First-principles data

With r²SCAN+rVV10//rev-vdW-DF2, we obtain for WF₆* + H* -> WF₅* + HF* on W (110) (remark: the same calculation in rev-vdW-DF2 missed its lab check; an adsorbed state has a lower form, perhaps behind a barrier; only an estimate, as no saddle converged; further bonds break past the saddle) an E_TS − E_IS, with the reactants adsorbed separately as the initial state of 0.83 eV.
Calculations on an ordered monolayer of the phosphonic acid C6H7O3P (R-PO(OH)2 → RPO3H* + ½ H2, R = phenyl) on pristine (100) face of TiC (3.57 × 10¹⁴ molecules/cm², 1 per cell) with rev-vdW-DF2 (remark: not checked against measurements) yield a ΔE_rxn per molecule (vs uncoated surface + gas, negative if favourable) of -2.12 eV, an areal reaction energy ΔE/A (uncoated surface and gas as reference, ΔE < 0 favorable) of -7.6 eV/nm² and a surface work function prior to functionalisation of 4.68 eV.
With DFT-HSE06, we obtain for interstitial H near the Si₂N₂O/Si(001) interface (Δz = 8.4 Å into Si from interface 1, 2 Si bonded in the +1 state, 1 Si in the -1 state) (remark: one site in one model; a metastable level; this method missed its lab check) an ε(0/-1) − E_VBM, a-Si₂N₂O of 2.17 eV and a trap depth below the conduction band of amorphous Si₂N₂O, 0/-1 transition of 2.84 eV.
With transition-state theory on r²SCAN+rVV10, we obtain for a single magnesium adatom at a close-packed step of Ag(100) (remark: this method missed its lab check on barriers) a terrace diffusion hop rate per path at 25 °C of 3.1e+06 s⁻¹, a terrace diffusion hop rate per path at 100 °C of 5.4e+07 s⁻¹, a terrace diffusion hop rate per path at 250 °C of 1.4e+09 s⁻¹ and a terrace diffusion hop rate per path at 400 °C of 8.7e+09 s⁻¹.